{"formula": "SiGe", "sg": "P-4m2", "xc": "AM05", "calculated maximum bandgap in the neighbourhood of the Fermi energy [eV]": 0.345, "calculated HOMO-LUMO energy gap ΔEHL [eV]": 0.345, "measured": "Si0.5Ge0.5 (alloy, amorphous): optical gap = 1.45 eV (film, hydrogenated a-Si,Ge:H, about 50 at.% Ge, glow discharge, Tauc plot)"}
{"formula": "FeRh3Al2 (1 0 1)", "sg": "P4/mmm", "case": "8.4 Å slab", "xc": "PBEsol", "DOS near EF (about ±0.2 eV) [states/eV per atom]": 0.560, "spin polarisation of the electronic states near the Fermi level [%]": -42.13, "largest local magnetic moment (spin contribution) [μ_B]": 3.229}
{"formula": "Cu2FeAlO4", "sg": "P-3m1", "case": "(11-20) surface, 4.2 Å film", "xc": "PBEsol+DMFT", "maximum long-time d-shell magnetic moment in the paramagnetic phase [μ_B]": 4.737, "maximum short-time (τ = 0) d-shell moment [μ_B]": 4.761}
{"formula": "CdMn2Br6", "sg": "P-31m", "case": "sheet, 1L", "xc": "HSE06", "valence band maximum below the vacuum level [eV]": 7.41}